We ran TM on neutral As on the Sb site (site 1 of 2) in Al₆P₃AsSb₂ (No. 6) (calculated in a cell of 24 atoms) and found that its calculated largest spacing between adjacent energy levels near the Fermi level is 0.752 eV and its calculated occupied-unoccupied gap is 0.752 eV.
We ran HSE06 on the (311) face of L12 Ni₃Ge (film thickness 4.3 Å) and found that its DOS within ~0.2 eV of EF is 0.407 states/eV per atom.
When Mo incorporated on the Ta sublattice (site 1 of 2) in ordered Ta₀.₃₇₅Nb₀.₆₂₅N (No. 187) (x_Mo = 16.7%) is calculated with HSE06, the DOS within ~0.4 eV of EF is 0.151 states/eV per atom.
We ran PBEsol on Mg₃ScZr₂ (No. 12) and found that its DOS within ~0.4 eV of EF is 0.909 states/eV per atom.